Calculated properties

Ge3Si [P-4m2] | r2SCAN | formation energy from the elements: 0.01 eV/atom
SrI2 [P-3m1] | r²SCAN+rVV10 | shear modulus: 6 GPa | Young's modulus: 16 GPa
Co6Pd2B [P4/mmm], double counting: fixed, bands: pbesol, kelvin: 600 | PBEsol+DMFT at 600 K with a fixed double counting | spectral weight on magnetic ions normalised to the total at the poorer edge of the DMFT energy gap, assigned 0 if there is no gap or a broad band sets it: 0.00 % | site-averaged persistent magnetic moment μ_Co in DMFT: 1.25 Bohr magnetons
CaNi2O3(O2) [Pmmn] | HSE06 | computed smallest valence-to-conduction band separation at the same k-point: 1.91 eV | density: 3.86 g/cm^3 | energy relative to competing phases: 149 meV/atom
TiGaSn [Cmcm] | r2SCAN | formation energy from the elements: -0.24 eV/atom
BaSnSb2S6 [P-1] | r2SCAN | density: 4.12 g/cm^3 | atomization energy per atom: 3.61 eV/atom
K2AuBi [Cmcm] | HSE06 | computed smallest valence-to-conduction band separation at the same k-point: 1.58 eV | computed SOC-corrected band gap: 1.28 eV
V5Rh3 [P-4m2], double counting: fixed, bands: r2scan, kelvin: 600 | r²SCAN+DMFT at 600 K with a fixed double counting | spectral weight on magnetic ions normalised to the total at the poorer edge of the DMFT energy gap, assigned 0 if there is no gap or a broad band sets it: 0.00 %
Ag2RhHfO5 [P21/m] | r2SCAN | computed energy band gap: 0.18 eV
(101)-oriented Fe5Si2B surface [I4/mcm] | r2SCAN | surface energy per unit area: 1.93 J m-2
NiSbO(PO4) [C2/c] | r²SCAN+U+rVV10 | mean atomic volume: 11.7 A^3/atom
Y2MnBBi [P4/mmm] | r²SCAN+rVV10 | formation energy from the elements: -0.58 eV/atom